| Crystal | System | Method | Remark | Result |
|---|---|---|---|---|
| As vacancy close to the interface between Al2O3 and the cation-terminated (001) surface of In0.5Ga0.5As | 4.8 Å into the In0.5Ga0.5As from interface 2, the lower cation-terminated (001) face of In0.5Ga0.5As against Al2O3, at a site bonded to 2 Ga + 2 In, Fermi level at the VBM of In0.5Ga0.5As, against grey As | HSE | one site in one model; includes a wider rearrangement of the stack; not checked against measurements | ΔE_f, charge state -2 4.71 eV |
| self-trapped-hole peroxide state (q = +2) in a-In-Ga-Zn-O with In:Ga:Zn = 1:3:2 | on atoms within a few Å of an O site at the top of the valence band, originally bonded to Ga at 1.91 Å, Zn at 1.94 Å, In at 2.02 Å, Fermi level at the conduction band minimum, against the perfect film | HISS | a learned potential made the glass; not checked against measurements, and a related check on crystals missed; one site in one model | ΔE_f (charge +2) 5.72 eV |
| SiIOC(CH3)(CHC(CH3)(O))/NiSi(111) (Ni/Si termination) | - | r2SCAN+rVV10//rev-vdW-DF2 | the same calculation in rev-vdW-DF2 missed its lab check | formation energy relative to CH4(g), H2O(g), SiH4(g), HI(g) and H2(g) 2.00 eV |
| Al(acac) adsorbed on Ru(10-15) | acac: acetylacetonate | rev-vdW-DF2 | this method missed its lab check | formation energy w.r.t. Al(s) + CH4(g) + H2O(g) + H2(g) 0.63 eV |
| Cu(CH3N(CH3)CH2CH(CH2)O)(dmap) adsorbed on Al-terminated θ-CuAl2(001) | dmap: 1-dimethylamino-2-propoxide | rev-vdW-DF2 | this method missed its lab check; a bond is so stretched that an adsorbate may be little more than its pieces | formation energy with Cu(s), CH4(g), H2O(g), NH3(g) and H2(g) as reference species 6.40 eV |
| Mo(CH2CCH2)Cp(CO)2 adsorbed on Mo(321) | - | optB88-vdW//rev-vdW-DF2 | the same calculation in rev-vdW-DF2 missed its lab check | formation energy w.r.t. Mo(s) + CH4(g) + H2O(g) + H2(g) 7.21 eV |
| N on O's site in amorphous In-Ga-Zn oxide (In:Ga:Zn = 2:1:2) | at an O site originally bonded to Zn at 2.01 Å, In at 2.08 Å, In at 2.19 Å, In at 2.24 Å, Fermi level at the conduction band minimum, against ½N2 and ½O2 | HSE | a learned potential made the glass; not checked against measurements, and a related check on crystals missed; one site in one model | ΔE_f (charge +1) 5.08 eV; ΔE_f (charge -1) 3.74 eV |
| O vacancy in the vicinity of the a-InGaZn4O7/a-HfO2 interface | at a depth of 6.6 Å in amorphous InGaZn4O7 from interface 2, with 1 Ga, 1 In and 2 Zn nearest neighbors, E_F = E_VBM of a-InGaZn4O7, relative to molecular O2 | r²SCAN | one site in one model; a lower structure may be missing; not checked against measurements | ΔE_f, charge state +2 0.84 eV |
| interstitial F in amorphous In-Ga oxide (In:Ga = 1:1) | at a site where it rests at charge -1 as a fluoride ion, with F bonded to In at 2.16 Å, In at 2.28 Å, Fermi level at the conduction band minimum, against ½F2 | HSE | a learned potential made the glass; not checked against measurements; one site in one model | ΔE_f (charge -1) -3.24 eV |
| MoNF5 adsorbed on Mo/N-terminated β-Mo2N(001) | - | optB88-vdW//rev-vdW-DF2 | the same calculation in rev-vdW-DF2 missed its lab check | formation energy w.r.t. Mo(s) + HF(g) + NH3(g) + H2(g) -5.71 eV |
| O interstitial in an amorphous In-Zn mixed oxide (In:Zn = 1:5 by moles of metal) | at a site where it rests at charge 0 as a peroxide ion, with O bonded to Zn at 2.05 Å, In at 2.39 Å, and O bonded to Zn at 2.03 Å, Zn at 2.22 Å, Fermi level at the conduction band minimum, against ½O2 | r²SCAN | a learned potential made the glass; not checked against measurements, and a related check on crystals missed; one site in one model | ΔE_f (charge 0) 0.25 eV; ΔE_f (charge -2) -0.30 eV |
| AlH adsorbed on the Rh(111) surface | - | rev-vdW-DF2 | this method missed its lab check | formation energy from bulk Al and gaseous H2 -1.44 eV |
| CH3CH(C)NCHCNCCH2 adsorbed on the Ni(111) surface | - | r2SCAN+rVV10//rev-vdW-DF2 | the same calculation in rev-vdW-DF2 missed its lab check | ΔE_form with CH4, NH3 and H2 gases as the energy reference 10.16 eV |
| V_O near the Al2O3/Ge(001) interface | 3.5 Å into the amorphous Al2O3 from interface 1, the upper (001) face of Ge against Al2O3, at a site bonded to 3 Al, Fermi level at the VBM of Ge, against O2 molecules | HISS | one site in one model; not checked against measurements | ΔE_f, charge state +1 5.96 eV; ΔE_f, charge state 0 6.87 eV |
| CH3NC adsorbate on (021)-oriented C49 TiSi2 terminated by its Si plane (lattice constants a < c < b) | - | optB88-vdW//rev-vdW-DF2 | the same calculation in rev-vdW-DF2 missed its lab check | ΔE_form with CH4, NH3 and H2 gases as the energy reference 2.33 eV |
| near-interface V_O in a Hf0.5Zr0.5O2/SiO2/Si(001) heterostructure | 4.7 Å into the amorphous Hf0.5Zr0.5O2 from interface 3, the second interface of SiO2 with Hf0.5Zr0.5O2, at a site bonded to 2 Hf + 1 Zr, Fermi level at the VBM of Si, against O2 molecules | HSE | one site in one model; not checked against measurements | ΔE_f, charge state 0 6.39 eV |